DFT results

[r2SCAN+rVV10] MgHg3S4 [P-43m]: G-modulus = 14 GPa, Young's modulus = 40 GPa
[r2SCAN+U] MnAs2O6 [P-31m]: density = 5.29 g cm⁻³, E_compound − E_competing phases = -57 meV/atom